Simulation summary

r²SCANh predicts that In3GaAl2As6 [Cm] (+2.4% biaxial strain in the (001) plane, other dimensions held) has a computed band gap of 0.95 eV.
DFT (LDA) gives Nb2Ru5Co [Pmmm] a density of states within about 0.2 eV of the Fermi energy of 1.125 states/eV per atom.
DFT (r2SCAN) gives α-quartz GeO2 [P3121] a lattice parameter along the a axis of 4.989 Å, a lattice parameter c of 5.681 Å, a ρ_calc of 4.256 g/cc and an average nearest-neighbor distance of 1.746 Å. Experiment gives GeO2 (P3121) a = 4.987, c = 5.652 Å (α-quartz type, 299 K) and a density of 4.23 g/cm³ (hexagonal, 298 K).
vdW-DF-cx gives ZrPt2SSe5 [P3m1] a density of states within about 0.2 eV of the Fermi energy of 0.140 states/eV per atom.